Relaxed structures from a DFT study of the reaction H* → H(g) (desorption of a radical) at a surface C atom on H-covered diamond(110)

They can include metastable forms and reference structures, such as a clean host or a free molecule. Learned potentials proposed many of the starting structures, and made any amorphous part.

A slab (C96H48), relaxed in r2SCAN+rVV10 with the first 48 atoms held:
144
Lattice="10.0618 0 0 0 10.6722 0 0 0 17.5" pbc="T T F"
H 0 0.266 6
H 2.515 0.266 6
H 5.031 0.266 6
H 7.546 0.266 6
H 1.258 2.402 6
H 3.773 2.402 6
H 6.289 2.402 6
H 8.804 2.402 6
H 0 3.823 6
H 2.515 3.823 6
H 5.031 3.823 6
H 7.546 3.823 6
H 1.258 5.96 6
H 3.773 5.96 6
H 6.289 5.96 6
H 8.804 5.96 6
H 0 7.381 6
H 2.515 7.381 6
H 5.031 7.381 6
H 7.546 7.381 6
H 1.258 9.517 6
H 3.773 9.517 6
H 6.289 9.517 6
H 8.804 9.517 6
C 0 0.889 6.882
C 2.515 0.889 6.882
C 5.031 0.889 6.882
C 7.546 0.889 6.882
C 1.258 1.779 6.882
C 3.773 1.779 6.882
C 6.289 1.779 6.882
C 8.804 1.779 6.882
C 0 4.447 6.882
C 2.515 4.447 6.882
C 5.031 4.447 6.882
C 7.546 4.447 6.882
C 1.258 5.336 6.882
C 3.773 5.336 6.882
C 6.289 5.336 6.882
C 8.804 5.336 6.882
C 0 8.004 6.882
C 2.515 8.004 6.882
C 5.031 8.004 6.882
C 7.546 8.004 6.882
C 1.258 8.893 6.882
C 3.773 8.893 6.882
C 6.289 8.893 6.882
C 8.804 8.893 6.882
C 1.258 2.669 8.125
C 3.773 2.669 8.125
C 6.289 2.669 8.125
C 8.804 2.669 8.125
C 0 3.556 8.125
C 2.515 3.556 8.125
C 5.031 3.556 8.125
C 7.546 3.556 8.125
C 1.258 6.227 8.125
C 3.773 6.227 8.125
C 6.289 6.227 8.125
C 8.804 6.227 8.125
C 0 7.114 8.125
C 2.515 7.114 8.125
C 5.031 7.114 8.125
C 7.546 7.114 8.125
C 1.258 9.784 8.125
C 3.773 9.784 8.125
C 6.289 9.784 8.125
C 8.804 9.784 8.125
C 0 10.671 8.125
C 2.515 10.671 8.125
C 5.031 10.671 8.125
C 7.546 10.671 8.125
C 0 0.892 9.386
C 2.515 0.892 9.386
C 5.031 0.892 9.386
C 7.546 0.892 9.386
C 1.258 1.776 9.386
C 3.773 1.776 9.386
C 6.289 1.776 9.387
C 8.804 1.776 9.386
C 0 4.45 9.387
C 2.515 4.45 9.387
C 5.031 4.45 9.386
C 7.546 4.45 9.386
C 1.258 5.333 9.387
C 3.773 5.333 9.386
C 6.289 5.333 9.386
C 8.804 5.333 9.387
C 0 8.007 9.387
C 2.515 8.007 9.386
C 5.031 8.007 9.386
C 7.546 8.007 9.386
C 1.258 8.891 9.387
C 3.773 8.891 9.387
C 6.289 8.891 9.386
C 8.804 8.891 9.386
C 1.258 2.686 10.617
C 3.773 2.686 10.617
C 6.289 2.686 10.618
C 8.804 2.686 10.617
C 0 3.539 10.617
C 2.515 3.539 10.617
C 5.031 3.539 10.618
C 7.546 3.539 10.617
C 1.258 6.244 10.618
C 3.773 6.243 10.617
C 6.289 6.244 10.617
C 8.804 6.244 10.618
C 0 7.097 10.618
C 2.515 7.097 10.618
C 5.031 7.097 10.617
C 7.546 7.097 10.617
C 1.258 9.801 10.617
C 3.773 9.801 10.617
C 6.289 9.801 10.617
C 8.804 9.801 10.617
C 0 10.654 10.618
C 2.515 10.654 10.618
C 5.031 10.654 10.617
C 7.546 10.654 10.617
H 0 0.578 11.534
H 2.515 0.578 11.533
H 5.031 0.578 11.533
H 7.546 0.578 11.533
H 1.258 2.09 11.533
H 3.773 2.09 11.533
H 6.289 2.09 11.534
H 8.804 2.09 11.533
H 0 4.136 11.533
H 2.515 4.136 11.533
H 5.031 4.136 11.533
H 7.547 4.136 11.533
H 1.258 5.647 11.533
H 3.773 5.647 11.533
H 6.289 5.647 11.533
H 8.804 5.647 11.534
H 0 7.693 11.533
H 2.516 7.693 11.533
H 5.031 7.693 11.533
H 7.546 7.693 11.533
H 1.258 9.204 11.533
H 3.773 9.204 11.533
H 6.289 9.204 11.533
H 8.804 9.204 11.533
